Calculated properties

* zinc-blende GeSi (F-43m), interstitial Ru: r²SCAN distance between Ru and its nearest neighbor Si in the 0 charge state 2.42 Å